Calculated properties

Compound	Symmetry	Method	Result	observed
orthorhombic CaNiIn2	Cmcm	DFT (r2SCAN)	volume 21 Å³/atom	-
orthorhombic Ba4Ge3O10	Cmce	r2SCANh	computed band gap 5.1 eV	-
B1 BaSe	-	the RPA on formation and cohesion (on r2SCAN's orbitals)	cohesive energy by the RPA 4.46 eV per atom; formation energy by the RPA -2.38 eV per atom	cohesive energy 191 kcal/mol (298 K), formation enthalpy -378.7 kJ/mol (powder, 298.15 K, aqueous solution calorimetry)
hexagonal La3MnFeS7	P6_3	hybrid DFT (HSE06)	computed band gap 2.3 eV	-